Relaxed structures from a DFT study of these cases:
- a regular Si-Si bond with added H near the interface of SiO2 on Si0.75Ge0.25(001) strained to Si
- a regular Si-Si bond near the interface of SiO2 on Si0.75Ge0.25(001) strained to Si

They can include metastable forms and reference structures, such as a clean host or a free molecule. Learned potentials proposed many of the starting structures, and made any amorphous part.

A periodic cell (Ge20H7O69Si113, charge -1), relaxed in r2SCAN:
209
Lattice="10.8886 0 0 0 10.8886 0 0.5327 0.1803 30.2467" pbc="T T T"
O 2.808 8.23 0.139
O 8.319 2.737 0.233
Si 4.398 4.131 0.624
Si 1.653 7.131 0.585
Si 3.938 9.345 0.617
Si 1.278 1.303 0.702
Si 7.246 1.586 0.745
Si 9.137 9.121 0.734
Si 9.429 3.806 0.837
Si 7.439 7.403 0.751
Si 2.802 5.438 1.829
Si 5.569 8.229 1.94
Si 2.824 0.071 1.961
Si 5.674 2.79 2.042
Si 8.304 5.552 1.965
Si 0.084 8.227 1.956
Si 8.28 10.872 2.078
Si 10.921 2.629 2.17
Si 4.2 1.44 3.322
Si 1.482 4.104 3.306
Si 4.18 6.806 3.251
Si 1.443 9.593 3.33
Si 6.975 4.183 3.392
Si 9.682 6.84 3.371
Si 6.835 9.587 3.4
Si 9.586 1.307 3.508
Si 2.832 8.204 4.636
Si 2.856 2.802 4.706
Ge 5.506 5.482 4.74
Si 8.279 8.228 4.704
Ge 5.487 0.056 4.784
Si 8.285 2.786 4.77
Ge 0.119 5.442 4.755
Ge 0.095 10.861 4.837
Ge 1.481 1.453 6.143
Ge 1.506 6.874 6.132
Ge 6.914 6.889 6.133
Si 4.1 9.544 6.116
Ge 6.902 1.451 6.176
Si 4.158 4.125 6.165
Si 9.632 4.092 6.169
Si 9.579 9.522 6.197
Si 8.273 5.47 7.498
Si 5.48 8.237 7.494
Si 10.975 8.2 7.536
Si 2.795 10.923 7.515
Si 5.516 2.798 7.552
Si 10.985 2.782 7.569
Si 2.833 5.492 7.56
Si 8.253 10.928 7.556
Si 4.12 1.436 8.859
Si 9.617 1.41 8.919
Si 1.464 4.14 8.932
Si 6.921 4.138 8.888
Si 9.607 6.831 8.863
Si 4.175 6.886 8.921
Si 1.449 9.567 8.895
Si 6.813 9.586 8.863
Si 8.173 8.175 10.133
Ge 5.428 0.072 10.27
Si 2.832 2.783 10.289
Si 8.287 2.815 10.268
Ge 5.539 5.48 10.295
Ge 10.976 5.517 10.318
Si 2.846 8.284 10.293
Ge 10.944 10.878 10.318
Si 9.44 9.463 11.544
Ge 6.813 1.51 11.622
Ge 1.51 1.387 11.708
Si 4.166 4.14 11.709
Si 9.632 4.127 11.707
Ge 6.94 6.862 11.717
Ge 1.489 6.958 11.731
Si 4.118 9.631 11.773
Si 8.119 10.893 12.858
Si 11.025 2.779 13.028
Si 10.771 8.223 12.992
Si 5.553 8.287 13.042
Si 5.541 2.865 13.141
Si 2.881 5.536 13.087
Si 8.306 5.452 13.129
Si 2.84 0.113 13.259
Si 9.635 1.225 14.098
Si 1.573 4.096 14.398
Si 4.244 6.964 14.428
Si 6.92 9.592 14.427
Si 6.983 4.125 14.532
Si 9.672 6.767 14.505
Si 4.258 1.508 14.556
Si 10.347 9.891 14.57
Si 1.606 10.155 15.126
Si 8.398 2.513 15.649
Si 2.797 8.249 15.824
Si 8.522 8.43 15.752
Si 3.09 3.05 15.922
Ge 11.075 5.335 15.87
Ge 5.794 5.79 15.879
Ge 5.562 10.907 15.908
O 1.554 0.469 16.283
Si 10.201 3.32 16.874
Si 4.193 4.702 17.139
Si 7.257 1.127 17.163
Si 1.751 6.619 17.16
Si 4.102 9.535 17.232
H 10.6 10.345 17.166
Si 0.993 1.65 17.263
O 2.351 2.553 17.349
Ge 7.153 7.163 17.471
Si 9.323 9.717 17.49
O 2.977 5.665 17.71
O 8.267 10.917 17.85
H 3.26 10.431 18.075
H 9.844 3.577 18.295
O 6.662 2.031 18.379
O 4.976 4.08 18.432
O 0.991 7.32 18.428
O 0.541 1.063 18.718
Si 5.537 8.452 18.652
O 9.636 8.792 18.819
Si 6.285 3.418 19.103
O 7.588 4.386 19.133
O 9.679 6.191 19.334
Si 10.565 7.553 19.333
Si 8.053 5.933 19.386
O 6.095 9.754 19.52
O 4.861 7.461 19.797
Si 11.052 1.116 20.284
O 9.451 1.058 20.645
O 5.873 3.094 20.621
O 11.086 7.994 20.81
O 0.747 2.497 20.863
O 4.749 0.732 21.018
O 7.741 6.257 20.975
Si 5.742 10.345 20.982
O 0.799 10.655 20.953
O 3.307 2.884 21.268
Si 4.622 7.625 21.388
Si 4.777 2.285 21.475
O 1.644 4.904 21.595
O 7.132 10.852 21.615
O 3.084 7.226 21.716
Si 11.016 9.365 21.673
Si 8.697 0.225 21.829
Si 1.821 3.28 21.77
O 4.999 9.153 21.811
O 9.451 9.688 21.961
O 5.542 6.627 22.26
Si 7.045 6.068 22.42
Si 2.368 6.02 22.52
O 7.033 4.515 22.9
O 5.27 2.469 23.012
O 0.878 9.134 23.082
O 8.818 1.025 23.23
O 1.521 2.796 23.283
O 3.505 5.195 23.329
O 1.374 6.624 23.641
O 7.741 6.944 23.598
Si 6.242 3.461 23.847
H 1.955 3.235 24.021
Si 0.715 7.986 24.204
O 10.062 7.681 24.486
Si 8.164 1.2 24.69
O 7.251 2.537 24.706
O 5.357 4.319 24.903
Si 3.955 5.108 24.866
Si 8.612 7.189 24.933
O 7.283 10.771 25.096
O 4.101 6.577 25.519
O 2.763 4.244 25.554
O 1.385 8.483 25.573
O 9.388 1.421 25.725
O 8.717 5.782 25.748
O 8.008 8.349 25.906
O 5.493 8.83 25.907
H 2.794 10.546 26.015
Si 6.94 9.553 26.12
O 0.785 2.716 26.378
Si 4.601 7.663 26.614
Si 2.166 9.388 26.661
Si 2.058 3.59 26.848
Si 10.193 2.231 26.857
O 9.373 3.59 27.215
Si 8.987 5.169 27.221
O 3.321 8.406 27.278
O 3.139 2.626 27.558
O 5.314 4.162 27.645
O 6.947 10.205 27.614
O 5.464 6.839 27.721
O 1.657 4.787 27.846
O 1.131 9.932 27.786
O 10.207 6.027 27.887
O 5.384 1.458 27.953
O 10.398 1.183 28.082
O 7.637 5.341 28.087
Si 4.586 2.832 28.24
Si 6.049 5.451 28.324
Si 6.174 0.245 28.696
Si 0.591 5.556 28.783
Si 11.055 10.761 28.791
O 9.928 9.76 29.397
O 1.377 6.779 29.489
O 5.126 10.209 29.518
H 7.683 7.354 29.562
O 7.238 0.96 29.674
O 4.423 3.134 29.825
O 10.906 4.505 29.857
O 5.756 5.39 29.924
H 2.32 2.439 29.96
O 0.987 0.347 30.095

A periodic cell (Ge20H7O69Si113, net moment 1 μB), relaxed in r2SCAN:
209
Lattice="10.8886 0 0 0 10.8886 0 0.5327 0.1803 30.2467" pbc="T T T"
O 2.805 8.23 0.146
O 8.316 2.737 0.236
Si 4.394 4.131 0.621
Si 1.65 7.13 0.585
Si 3.936 9.344 0.616
Si 1.276 1.302 0.701
Si 7.243 1.586 0.743
Si 7.434 7.401 0.749
Si 9.132 9.12 0.731
Si 9.429 3.805 0.833
Si 2.799 5.437 1.829
Si 5.566 8.226 1.939
Si 2.822 0.071 1.961
Si 5.67 2.79 2.04
Si 8.302 5.551 1.962
Si 0.079 8.228 1.956
Si 8.276 10.871 2.077
Si 10.918 2.626 2.169
Si 4.176 6.804 3.25
Si 4.196 1.441 3.321
Si 1.478 4.103 3.305
Si 1.439 9.594 3.329
Si 6.972 4.182 3.389
Si 9.677 6.839 3.37
Si 6.83 9.585 3.398
Si 9.582 1.304 3.507
Si 2.826 8.203 4.634
Si 2.85 2.802 4.704
Ge 5.502 5.478 4.738
Si 8.273 8.226 4.703
Ge 5.481 0.054 4.781
Si 8.28 2.783 4.767
Ge 0.113 5.439 4.752
Ge 0.09 10.861 4.84
Ge 1.473 1.457 6.144
Ge 1.499 6.87 6.127
Ge 6.906 6.887 6.132
Si 4.091 9.545 6.111
Ge 6.896 1.447 6.171
Si 4.153 4.123 6.163
Si 9.625 4.09 6.166
Si 9.574 9.516 6.196
Si 5.51 2.794 7.547
Si 8.266 5.466 7.495
Si 5.467 8.235 7.49
Si 10.97 8.19 7.535
Si 2.787 10.924 7.512
Si 10.976 2.786 7.574
Si 2.826 5.491 7.556
Si 8.246 10.924 7.551
Si 4.112 1.436 8.856
Si 9.608 1.406 8.917
Si 1.458 4.147 8.938
Si 6.915 4.133 8.883
Si 9.604 6.818 8.867
Si 4.163 6.884 8.919
Si 1.442 9.564 8.888
Si 6.802 9.584 8.854
Si 8.156 8.16 10.118
Ge 5.419 0.069 10.261
Si 2.827 2.785 10.288
Si 8.277 2.809 10.267
Ge 5.526 5.473 10.286
Ge 10.97 5.517 10.345
Si 2.833 8.285 10.294
Ge 10.941 10.876 10.31
Si 9.409 9.472 11.513
Ge 6.789 1.52 11.617
Ge 1.505 1.382 11.702
Si 4.151 4.15 11.707
Si 9.626 4.101 11.721
Ge 6.931 6.848 11.705
Ge 1.48 6.977 11.755
Si 4.119 9.624 11.764
Si 8.09 10.892 12.839
Si 11.024 2.745 13.049
Si 10.688 8.198 12.983
Si 5.547 8.272 13.03
Si 5.521 2.871 13.14
Si 8.284 5.43 13.12
Si 2.869 5.54 13.099
Si 2.851 0.118 13.24
Si 9.594 1.195 14.108
Si 1.563 4.09 14.407
Si 4.244 6.964 14.431
Si 6.905 9.581 14.414
Si 6.976 4.112 14.531
Si 9.638 6.737 14.51
Si 4.254 1.509 14.558
Si 10.415 9.89 14.564
Si 1.662 10.17 15.142
Si 8.4 2.516 15.661
Si 2.825 8.252 15.848
Si 8.451 8.357 15.762
Si 3.088 3.051 15.927
Ge 11.081 5.347 15.881
Ge 5.798 5.784 15.881
Ge 5.571 10.914 15.905
O 1.552 0.488 16.281
Si 10.204 3.331 16.881
Si 4.203 4.688 17.149
H 10.641 10.297 17.143
Si 7.271 1.118 17.162
Si 1.769 6.62 17.174
Si 4.112 9.562 17.246
Si 0.996 1.664 17.276
O 2.358 2.559 17.36
Ge 7.12 7.157 17.5
Si 9.357 9.685 17.458
O 2.991 5.658 17.713
O 8.292 10.878 17.786
H 3.26 10.463 18.07
H 9.834 3.58 18.298
O 6.701 2.006 18.398
O 4.994 4.046 18.422
O 1.016 7.316 18.443
O 0.518 1.058 18.709
Si 5.539 8.496 18.676
O 9.643 8.76 18.781
Si 6.304 3.399 19.109
O 7.594 4.388 19.108
O 9.701 6.177 19.323
Si 10.583 7.545 19.339
Si 8.083 5.917 19.396
O 6.115 9.786 19.532
O 4.894 7.473 19.798
Si 11.053 1.125 20.287
O 5.896 3.093 20.626
O 9.454 1.076 20.653
O 0.77 2.507 20.838
O 11.079 8.003 20.809
O 0.799 10.659 20.943
O 4.749 0.745 21.024
O 7.747 6.252 20.964
Si 5.749 10.367 21.002
O 3.323 2.911 21.25
Si 4.636 7.632 21.396
Si 4.784 2.3 21.483
O 1.65 4.915 21.591
O 7.137 10.879 21.631
O 3.099 7.227 21.702
Si 11.015 9.376 21.678
Si 8.703 0.243 21.844
Si 1.834 3.292 21.76
O 5.008 9.162 21.809
O 9.449 9.699 21.952
O 5.562 6.635 22.257
Si 7.061 6.069 22.425
Si 2.378 6.028 22.52
O 7.043 4.516 22.897
O 5.271 2.484 23.017
O 0.879 9.145 23.081
O 8.834 1.033 23.245
O 1.536 2.79 23.265
O 3.515 5.203 23.327
O 1.386 6.642 23.633
O 7.77 6.948 23.586
Si 6.249 3.471 23.855
H 1.958 3.224 24.014
Si 0.726 7.998 24.21
O 10.076 7.686 24.497
Si 8.165 1.203 24.703
O 7.255 2.542 24.709
O 5.367 4.336 24.904
Si 3.957 5.114 24.87
Si 8.624 7.195 24.937
O 7.278 10.775 25.093
O 2.766 4.238 25.546
O 4.093 6.581 25.524
O 1.403 8.5 25.57
O 9.383 1.417 25.744
O 8.718 5.787 25.75
O 8.009 8.355 25.899
O 5.493 8.829 25.904
H 2.805 10.563 26.035
Si 6.938 9.556 26.118
O 0.783 2.717 26.373
Si 4.6 7.667 26.618
Si 2.174 9.4 26.669
Si 2.056 3.591 26.843
Si 10.195 2.235 26.866
O 9.376 3.594 27.22
Si 8.985 5.172 27.225
O 3.325 8.413 27.287
O 3.133 2.629 27.561
O 5.308 4.162 27.647
O 6.944 10.207 27.612
O 5.464 6.84 27.722
O 1.652 4.793 27.836
O 1.13 9.934 27.791
O 10.201 6.032 27.897
O 5.379 1.458 27.955
O 10.407 1.194 28.096
O 7.633 5.34 28.089
Si 4.581 2.832 28.241
Si 6.046 5.452 28.324
Si 6.171 0.245 28.694
Si 0.59 5.557 28.781
Si 11.056 10.763 28.795
O 9.924 9.763 29.399
O 1.377 6.777 29.492
O 5.125 10.208 29.521
H 7.675 7.352 29.561
O 7.234 0.958 29.675
O 4.418 3.132 29.827
O 10.912 4.503 29.858
O 5.752 5.391 29.925
H 2.314 2.437 29.956
O 0.985 0.337 30.107

A periodic cell (Ge20H7O69Si113, charge +1), relaxed in r2SCAN:
209
Lattice="10.8886 0 0 0 10.8886 0 0.5327 0.1803 30.2467" pbc="T T T"
O 2.816 8.193 0.156
O 8.33 2.706 0.251
Si 4.404 4.111 0.635
Si 1.657 7.098 0.59
Si 3.937 9.316 0.627
Si 1.28 1.277 0.709
Si 9.143 9.098 0.742
Si 7.252 1.562 0.759
Si 9.445 3.777 0.834
Si 7.452 7.373 0.755
Si 2.813 5.412 1.842
Si 5.582 8.2 1.939
Si 2.828 0.038 1.967
Si 8.322 5.521 1.964
Si 0.096 8.199 1.962
Si 5.685 2.766 2.051
Si 8.293 10.845 2.091
Si 0.05 2.608 2.178
Si 4.217 1.401 3.32
Si 1.504 4.07 3.315
Si 4.205 6.771 3.252
Si 1.471 9.55 3.336
Si 7.002 4.147 3.393
Si 9.702 6.803 3.371
Si 6.854 9.547 3.403
Si 9.615 1.274 3.513
Si 2.873 8.169 4.645
Si 2.879 2.758 4.704
Ge 5.534 5.443 4.736
Si 8.299 8.185 4.704
Si 8.314 2.752 4.773
Ge 0.141 5.408 4.754
Ge 0.124 10.815 4.834
Ge 5.509 10.908 4.782
Ge 1.522 1.389 6.138
Ge 1.538 6.832 6.12
Ge 6.947 6.835 6.136
Si 4.157 9.496 6.132
Ge 6.931 1.407 6.168
Si 4.193 4.076 6.151
Si 9.665 4.055 6.172
Si 9.609 9.475 6.187
Si 11.019 2.718 7.545
Si 5.551 2.755 7.544
Si 2.87 5.447 7.532
Si 8.303 5.424 7.512
Si 11.006 8.149 7.522
Si 5.547 8.19 7.518
Si 2.846 10.869 7.52
Si 8.289 10.884 7.541
Si 4.185 1.376 8.86
Si 9.637 1.371 8.907
Si 1.517 4.062 8.88
Si 6.951 4.081 8.896
Si 4.21 6.828 8.901
Si 9.652 6.787 8.87
Si 1.48 9.51 8.877
Si 6.914 9.528 8.89
Si 8.295 8.153 10.212
Si 2.891 2.741 10.258
Si 8.303 2.745 10.289
Ge 5.574 5.437 10.287
Ge 10.995 5.386 10.253
Si 2.852 8.197 10.265
Ge 5.519 10.907 10.265
Ge 10.991 10.854 10.279
Ge 1.53 6.758 11.645
Si 9.597 9.469 11.632
Ge 1.515 1.385 11.651
Ge 6.893 1.408 11.693
Si 4.228 4.059 11.69
Si 9.65 4.07 11.708
Ge 6.977 6.829 11.696
Si 4.161 9.558 11.686
Si 11.055 2.738 13.043
Si 10.923 8.055 12.965
Si 5.562 8.233 13.003
Si 8.208 10.799 12.978
Si 2.872 0.082 13.117
Si 2.918 5.415 13.068
Si 8.331 5.436 13.112
Si 5.556 2.784 13.158
Si 1.598 9.28 14.146
Si 9.565 1.328 14.197
Si 1.56 4.058 14.428
Si 4.302 6.848 14.365
Si 6.874 9.526 14.447
Si 6.984 4.127 14.53
Si 9.649 6.801 14.522
Si 4.199 1.443 14.567
H 0.435 9.595 15.251
Si 8.367 2.63 15.74
Si 2.854 8.111 15.709
Ge 11.074 5.393 15.834
Si 8.261 8.219 15.831
Si 10.652 10.906 15.752
Ge 5.778 5.726 15.875
Ge 5.552 10.914 15.905
Si 3.044 2.984 15.958
O 1.04 0.843 16.307
Si 10.087 3.591 17.013
Si 4.192 4.625 17.123
Si 1.779 6.574 17.128
Si 3.945 9.608 17.101
Si 7.223 1.165 17.187
Si 9.283 9.755 17.227
O 2.351 2.561 17.444
Si 0.837 1.983 17.475
Ge 6.93 7.177 17.533
O 2.991 5.615 17.668
H 2.98 10.514 17.78
O 8.218 10.877 17.767
O 6.718 2.05 18.449
H 9.65 3.948 18.375
O 4.978 4.04 18.418
O 1.071 7.274 18.412
O 9.933 8.982 18.503
Si 5.319 8.566 18.636
O 0.331 1.179 18.78
Si 6.284 3.441 19.152
O 7.537 4.481 19.159
O 9.593 6.409 19.204
Si 10.617 7.677 19.213
Si 8.011 6.026 19.414
O 5.894 9.871 19.461
O 4.737 7.532 19.77
Si 10.933 1.226 20.378
O 9.341 1.166 20.722
O 5.84 3.13 20.651
O 11.053 8.129 20.696
O 0.68 2.607 20.885
O 4.65 0.803 21.046
O 7.752 6.332 20.993
Si 5.63 10.415 20.976
O 0.716 10.769 20.995
O 3.255 2.98 21.265
Si 4.551 7.668 21.387
Si 4.71 2.355 21.509
O 1.581 4.973 21.64
O 7.048 10.88 21.564
O 3.027 7.27 21.735
Si 10.946 9.437 21.653
Si 1.774 3.355 21.807
O 4.927 9.197 21.79
Si 8.598 0.252 21.855
O 9.364 9.714 21.89
O 5.516 6.665 22.194
Si 7.011 6.113 22.433
Si 2.324 6.072 22.57
O 6.993 4.554 22.884
O 5.209 2.534 23.037
O 0.8 9.16 23.047
O 8.728 0.985 23.278
O 1.493 2.824 23.301
O 3.475 5.245 23.352
O 7.687 6.98 23.617
O 1.338 6.684 23.683
Si 6.21 3.511 23.863
H 1.938 3.224 24.056
Si 0.66 8.05 24.215
O 10.009 7.738 24.486
Si 8.091 1.211 24.741
O 7.213 2.571 24.707
O 5.347 4.386 24.914
Si 3.916 5.125 24.895
Si 8.574 7.221 24.953
O 7.187 10.8 25.143
O 2.748 4.199 25.545
O 4.025 6.583 25.568
O 1.343 8.591 25.554
O 9.326 1.427 25.759
O 8.71 5.811 25.754
O 7.959 8.371 25.92
O 5.438 8.83 25.944
H 2.807 10.594 26.066
Si 6.88 9.56 26.153
O 0.754 2.694 26.39
Si 4.54 7.67 26.657
Si 2.14 9.44 26.677
Si 2.03 3.571 26.849
Si 10.154 2.237 26.879
O 9.35 3.609 27.221
Si 8.961 5.187 27.228
O 3.256 8.419 27.303
O 3.107 2.621 27.586
O 5.274 4.163 27.659
O 6.921 10.192 27.65
O 1.625 4.795 27.813
O 5.402 6.843 27.763
O 1.099 9.973 27.798
O 10.173 6.034 27.926
O 5.367 1.457 27.972
O 10.35 1.201 28.117
O 7.597 5.359 28.071
Si 4.56 2.827 28.255
Si 6.014 5.453 28.334
Si 6.151 0.243 28.718
Si 0.575 5.543 28.782
Si 11.018 10.777 28.809
O 9.908 9.751 29.413
O 1.375 6.749 29.505
O 5.102 10.206 29.538
H 7.701 7.32 29.568
O 7.22 0.943 29.701
O 4.416 3.118 29.846
O 10.92 4.468 29.854
O 5.755 5.375 29.942
H 2.334 2.402 29.966
O 0.944 0.343 30.128

A periodic cell (Ge20H7O69Si113, charge +1), relaxed in r2SCAN:
209
Lattice="10.8886 0 0 0 10.8886 0 0.5327 0.1803 30.2467" pbc="T T T"
O 2.828 8.219 0.117
O 8.344 2.736 0.232
Si 1.665 7.13 0.558
Si 3.947 9.342 0.592
Si 1.291 1.306 0.691
Si 7.273 1.591 0.747
Si 4.422 4.125 0.654
Si 7.474 7.394 0.733
Si 9.164 9.111 0.732
Si 9.454 3.804 0.825
Si 2.824 5.443 1.814
Si 2.852 0.068 1.933
Si 8.343 5.55 1.947
Si 0.126 8.23 1.944
Si 5.602 8.231 1.898
Si 5.72 2.791 2.05
Si 8.326 10.874 2.062
Si 0.074 2.644 2.155
Si 4.232 6.803 3.213
Si 4.246 1.422 3.289
Si 1.529 4.103 3.286
Si 9.736 6.828 3.34
Si 1.507 9.582 3.307
Si 7.037 4.177 3.378
Si 6.882 9.576 3.36
Si 9.648 1.302 3.483
Si 2.913 8.203 4.609
Ge 5.548 0.048 4.743
Si 2.917 2.792 4.659
Si 8.357 2.784 4.745
Ge 0.178 5.442 4.723
Ge 5.57 5.484 4.699
Si 8.339 8.222 4.653
Ge 0.17 10.855 4.794
Ge 1.569 1.429 6.094
Ge 6.973 1.433 6.124
Si 4.234 4.108 6.1
Si 9.711 4.088 6.136
Ge 1.583 6.863 6.078
Ge 6.996 6.877 6.082
Si 4.204 9.527 6.091
Si 9.658 9.508 6.129
Si 0.189 2.76 7.5
Si 5.598 2.792 7.486
Si 2.922 5.478 7.48
Si 8.357 5.475 7.456
Si 0.168 8.193 7.465
Si 5.609 8.229 7.465
Si 2.899 10.912 7.468
Si 8.349 10.915 7.48
Si 4.239 1.416 8.806
Si 9.698 1.401 8.838
Si 1.574 4.103 8.835
Si 7.002 4.13 8.817
Si 9.71 6.836 8.814
Si 4.279 6.856 8.83
Si 1.54 9.546 8.813
Si 6.988 9.564 8.833
Ge 5.604 0.067 10.184
Si 2.947 2.778 10.211
Si 8.373 2.808 10.181
Ge 0.19 5.465 10.193
Ge 5.629 5.465 10.224
Si 2.943 8.24 10.174
Si 8.352 8.183 10.17
Ge 11.053 10.886 10.21
Ge 1.588 1.393 11.588
Ge 6.957 1.507 11.583
Si 4.284 4.104 11.642
Si 9.711 4.131 11.594
Ge 1.639 6.827 11.576
Ge 7.032 6.838 11.645
Si 9.67 9.501 11.572
Si 4.272 9.584 11.579
Si 8.292 10.923 12.836
Si 0.23 2.813 12.906
Si 11.079 8.141 12.893
Si 5.618 8.245 12.942
Si 8.38 5.427 13.045
Si 3.009 5.483 13.026
Si 2.98 10.941 12.991
Si 5.631 2.843 13.099
Si 9.635 1.457 14.084
Si 1.621 9.448 14.196
Si 1.621 4.091 14.315
Si 9.819 6.752 14.342
Si 6.939 9.636 14.272
Si 4.275 1.437 14.431
Si 4.353 6.917 14.388
Si 7.042 4.151 14.534
H 9.813 9.669 15.126
Si 10.945 10.807 15.178
Si 8.69 8.523 15.341
Si 8.369 2.555 15.717
Si 2.818 8.124 15.708
Si 3.016 2.888 15.806
Ge 11.112 5.327 15.782
Ge 5.562 10.883 15.823
Ge 5.857 5.801 15.925
O 11.164 0.309 16.729
O 2.164 2.106 17.002
Si 10.072 3.523 16.953
Si 4.198 4.544 17.072
Si 1.772 6.52 17.115
Si 3.949 9.611 17.064
Si 7.236 1.014 17.162
Si 0.636 1.748 17.443
O 2.988 5.53 17.62
Si 8.448 8.994 17.561
H 3.01 10.6 17.658
O 8.092 10.597 17.709
Ge 6.828 7.221 17.898
O 4.973 3.877 18.337
H 9.633 3.939 18.296
O 6.776 1.93 18.428
O 1.004 7.129 18.413
O 9.74 8.703 18.51
Si 5.096 8.548 18.772
O 0.471 1.395 18.99
Si 6.249 3.288 19.145
Si 10.546 7.482 19.239
O 7.47 4.36 19.254
O 9.563 6.18 19.279
Si 7.97 5.886 19.552
O 5.753 9.808 19.603
O 4.294 7.634 19.859
Si 10.894 1.177 20.51
O 5.725 2.945 20.612
O 9.276 1.046 20.712
O 11.001 8.011 20.691
O 0.647 10.655 21.012
O 7.798 6.237 21.126
Si 5.54 10.329 21.132
O 4.525 0.684 21.217
O 0.521 2.479 21.282
O 3.148 2.893 21.293
Si 4.383 7.623 21.484
Si 4.603 2.265 21.555
Si 10.878 9.314 21.653
O 6.978 10.817 21.654
O 1.501 4.868 21.836
Si 8.551 0.15 21.872
O 9.291 9.595 21.88
Si 1.729 3.252 22.009
O 2.894 7.233 21.953
O 4.89 9.094 21.964
O 5.426 6.536 22.054
Si 6.907 6.045 22.47
Si 2.241 5.985 22.744
O 6.917 4.481 22.889
O 0.732 9.022 23.048
O 5.12 2.509 23.067
O 8.764 0.89 23.284
O 3.467 5.192 23.442
O 1.658 2.726 23.526
O 7.453 6.934 23.707
Si 6.167 3.438 23.883
O 1.259 6.572 23.877
H 2.137 3.178 24.229
Si 0.533 7.967 24.258
O 9.857 7.672 24.39
Si 8.111 1.155 24.734
O 7.198 2.487 24.67
O 5.361 4.318 24.975
Si 3.947 5.085 24.972
Si 8.455 7.167 24.963
O 7.215 10.744 25.143
O 2.779 4.175 25.631
O 4.081 6.56 25.594
O 1.12 8.558 25.625
O 8.658 5.758 25.747
O 9.335 1.424 25.753
H 2.723 10.501 25.915
O 7.911 8.312 25.978
O 5.406 8.859 25.993
Si 6.873 9.542 26.182
O 0.738 2.711 26.455
Si 2.057 9.412 26.636
Si 4.516 7.681 26.681
Si 10.13 2.237 26.897
Si 2.023 3.565 26.918
O 9.301 3.593 27.238
Si 8.93 5.173 27.232
O 3.179 8.391 27.253
O 3.092 2.608 27.656
O 5.226 4.209 27.687
O 6.945 10.215 27.658
O 1.643 4.822 27.845
O 5.371 6.885 27.817
O 1.125 10.041 27.799
O 10.16 6.025 27.894
O 5.398 1.499 27.955
O 10.306 1.204 28.136
O 7.572 5.378 28.077
Si 4.562 2.844 28.28
Si 5.994 5.486 28.358
Si 6.163 0.276 28.707
Si 0.564 5.577 28.773
Si 11.016 10.797 28.813
O 9.928 9.739 29.396
O 1.346 6.801 29.487
H 7.742 7.337 29.543
O 5.094 10.241 29.501
O 7.225 0.966 29.702
O 10.921 4.504 29.846
H 2.336 2.416 29.932
O 4.45 3.113 29.876
O 5.768 5.396 29.966
O 0.924 0.372 30.14
